According to PBE0-D3(BJ)/SMD//B3LYP-D4, the aqueous cleavage of the Ge-Si bond of Ge(OSiH3)2(SiH3)-SiH3 (a cluster model of SiGe under its native oxide) by water (model with 3 extra explicit waters, reacting directly in pure water without forming an adduct) (remark: this method missed its lab check; the change with temperature is unreliable; ωB97M-V's barriers for Ge and SiGe are far above those from measured etch rates) has a log10 of the Eyring rate per bond in s⁻¹ (80 °C, in pure water) of -10.9 and a log10 of the Eyring rate per bond in s⁻¹ (160 °C, in pure water) of -8.2. At the LAK with a full core hole on r2SCAN geometries level, an O atom (neighbours In at 2.09 Å (which has 5 O), In at 2.19 Å (6 O), In at 2.28 Å (6 O), In at 2.34 Å (5 O); 2.37 Å from the defect) at an O vacancy (charge +2; the missing O was bonded to 3 In and 1 Zn; nearest metals Zn at 2.1 Å, In at 2.2 Å, In at 2.5 Å, In at 2.7 Å and Zn at 3.4 Å) in a-InZnO (In:Zn = 1:1) (remark: such values missed their lab check; a learned potential made the glass) shows a shift of the onset of the O K-edge absorption (relative to the same atom without the defect) of -0.28 eV and a shift of the centroid of the O K-edge absorption (relative to the same atom without the defect) of -0.01 eV. At the HSE06-D3(BJ)//r2SCAN+rVV10 level, the etch step *AlF3 + HF(g) → *AlF3-F + H (on 1 O) (HF splitting its H-F bond) on fluorinated α-Al2O3(0001), with 15.3 bridging F per nm² (periodic slab with a lateral area of 1.37 nm²) (remark: not checked against measurements; a surface atom is also pulled from its site; the reacting atom has left the lattice) shows a reaction energy (from the separated reactants to the product) of 0.43 eV. At the r2SCAN ΔSCF on r2SCAN+rVV10 geometries level, an In atom (in C2H6In; bonded to 2 C, and to 2 O of the surface) of reacted InMe3 (split into C2H6In (on O) and CH3 (on Zn)) on hydroxylated wurtzite ZnO(0001), with 5.6 bridging OH per nm² (coverage 0.92 per nm²) (remark: not checked against measurements; the slab has an unscreened polarization field; other products may be lower) shows a core-level In 3d5/2 binding-energy shift (relative to In bonded to 3 C in gaseous InMe3) of -3.00 eV, an initial-state part of the In 3d5/2 shift (relative to In bonded to 3 C in gaseous InMe3) of -1.93 eV and a final-state (screening) part of the In 3d5/2 shift (relative to In bonded to 3 C in gaseous InMe3) of -1.07 eV. At the ωB97M-V//ωB97X-D3(BJ) level, gaseous AuO⁻ (singlet, anion of: gold monoxide) shows an electronic energy of the triplet relative to the singlet of 0.26 eV. According to r2SCAN meta-GGA, an O atom (bonded to 3 In and 1 Ga at 1.90 to 2.32 Å) in low-density amorphous InGaZnO4 (5.53 g/cm³) (no defects, quench #1) (remark: such values missed their lab check; a learned potential made the glass) has a quadrupole coupling C_Q of ¹⁷O of -2.88 MHz and a field-gradient asymmetry η of 0.75. According to HISS, a threefold-coordinated N with a dangling bond (bonded to three Ga) near Si3N4/GaN interfaces on polar GaN faces (GaN side, 1.0 Å from interface 2 (N-polar (000-1) GaN/Si3N4), E_F = 0 at the VBM of GaN, molecular H2 reservoir) (remark: one site in one model; the defect moves or rebonds away from this site; not checked against measurements) has a formation energy from the H-passivated site (charge +1) of 0.04 eV and a formation energy from the H-passivated site (charge -1) of 3.40 eV. According to RPBE//rev-vdW-DF2, CH3C* on Al/Sc-terminated Al3Sc(111) (simulation cell of 1.16 nm² in the surface plane) (remark: not checked against measurements; the surface itself rearranges; at best metastable in rev-vdW-DF2) has a mean formation energy per adsorbate (10.3 per nm², against CH4(g) and H2(g)) of 3.32 eV.